DFT results

ordered Mg0.5Zn0.5O (space group P4/mmm), -1.2% biaxial strain in the (001) plane
functional: PET-OMat-S (machine-learned potential)
volume: 9.8 Å³/atom

B3 AlAs
functional: PBEsol
density: 3.684 g/cm³
mean distance to the nearest neighbour: 2.462 Å
lattice constant a: 5.685 Å
mean distance from As to its 4 nearest neighbours: 2.462 Å
measured: density = 3.76 g/cm³ (cubic, 300 K), a = 5.661 Å (zincblende, 298 K)